At the transition-state theory on r2SCAN+rVV10 level, the reaction O-H* + MoCl5 → O-MoCl4* + HCl at a full inhibitor layer of pivalic acid (bound by tBuCOOH + OH* → C5H9O2* + H2O; 2.8 per nm²), less one molecule per cell, on amorphous SiO₂ with 4.1 OH per 100 Å² of surface (1.45 nm² supercell, gas pressure 10 Pa) (remark: not checked against measurements; one patch of a glass that a learned potential made; the slab has a lower form; with estimated vibrations) shows a Arrhenius activation energy of the reaction from the adsorbed state (400 °C) of 1.10 eV, a log10 of the prefactor of the reaction from the adsorbed state in s⁻¹ (400 °C) of 13.2, a log10 of the rate constant of the reaction from the adsorbed state in s⁻¹ (400 °C) of 5.0, a log10 of the reverse rate constant in s⁻¹ (400 °C) of 8.5, a Arrhenius activation energy of desorption of the gaseous product (400 °C) of 0.23 eV and a log10 of the prefactor of desorption of the gaseous product in s⁻¹ (400 °C) of 14.3.